| formula | symmetry | system | method | remark | result | experiment |
|---|---|---|---|---|---|---|
| monoclinic Cu<sub>2</sub>In<sub>2</sub>S<sub>3</sub>Se | C2 | +1% strain applied along the [010] axis | GGA-PBE | - | cell volume per atom 23.0 Å3/atom | - |
| trigonal AlGa<sub>2</sub>SbAs<sub>2</sub> | P3m1 | biaxial ε<sub>∥</sub> = +1%, (10-10) plane | PET-MAD-S 1.6 (machine-learned potential) | - | ΔE vs. the undeformed cell 1.952 meV per atom; ⟨σ<sub>∥</sub>⟩ (tension positive) 1.230 GPa | - |
| monoclinic Sn<sub>5</sub>Ge | Cm | biaxial ε<sub>∥</sub> = +1.2%, (010) plane | PET-MAD-S 1.6 (machine-learned potential) | - | ΔE vs. the undeformed cell 1.864 meV per atom; ⟨σ<sub>∥</sub>⟩ (tension positive) 0.737 GPa | - |
| rhombohedral ScGaN<sub>2</sub> | R-3m | - | GGA-PBE | - | lowest zone-center optical phonon frequency (negative if imaginary) 124.5 cm⁻¹ | - |
| monoclinic HgZn<sub>3</sub>S<sub>4</sub> | Pm | P = 3 GPa | PBE+D3 | - | cell volume per atom 20.5 Å3/atom | - |
| cubic NbMnCoAl | F-43m | biaxial ε<sub>∥</sub> = -1.5%, (001) plane | r²SCAN | - | cell volume per atom 12.6 Å3/atom | - |
| tetragonal HfTiN<sub>2</sub> | P4/mmm | biaxial ε<sub>∥</sub> = -1.5%, (001) plane | LAK | - | theoretical band gap 0.00 eV | - |
| Ta6VSiC4 | P-6m2 | - | DFT-LDA | doubtful: it includes the strain energy of another functional's geometry | ΔH<sub>f</sub> -0.48 eV atom⁻¹ | - |
| delta2-molybdenum mononitride | - | -4.5% strain applied along the [1-100] axis | LAK | - | density of states N(E) averaged over approximately E<sub>F</sub> ± 0.2 eV 0.477 states/eV per atom; mean Fermi speed 6.865 10⁵ m/s | - |
| trigonal ZnSnN<sub>2</sub> (zinc tin nitride) | P3m1 | - | CHGNet 0.3.0 (machine-learned potential) | - | K<sub>0</sub> 98 GPa | - |
| monoclinic ZrPtS<sub>2</sub>Se<sub>2</sub> | P2/m | - | DFT-LDA | doubtful: the gap is so narrow that the bands may be inverted | directionally averaged hole effective mass (harmonic mean) 0.460 m0 | - |
| wurtzite lithium fluoride | - | biaxial ε<sub>∥</sub> = -1%, (11-20) plane | GW (G0W0@PBE) | - | theoretical band gap 12.03 eV | unstrained LiF (NaCl structure, Fm-3m): band gap 13.6 eV |
| monoclinic SiAl<sub>5</sub> | C2/m | - | GGA-PBEsol | - | cell volume per atom 15.8 Å3/atom | - |
| monoclinic GeSi<sub>3</sub> | P2/m | biaxial ε<sub>∥</sub> = -2.4%, (100) plane | Tersoff (force field) | - | ΔE vs. the undeformed cell 15.82 meV per atom; ⟨σ<sub>∥</sub>⟩ (tension positive) -5.267 GPa | - |
| monoclinic Ga<sub>3</sub>Al<sub>3</sub>As<sub>5</sub>Sb | Cm | biaxial ε<sub>∥</sub> = -1%, (001) plane | mBJ | - | average electron effective mass 0.16 m0 | - |
| rhombohedral NaAsNBr | R3m | - | r²SCAN | - | average electron effective mass 0.52 m0 | - |